A (11-20)-oriented surface of lead hafnate (space group R-3, no. 148) (8.5 Å film) was studied in PBEsol, where its E<sub>surf</sub> equals 0.77 J/m^2.